Simulation summary

## MnCoNi3 (Cm)
LDA results
remark: doubtful: it includes the strain energy of another functional's geometry
energy of mixing from MnNi4 and MnCo4 in the I4/m structure: 31.07 meV/atom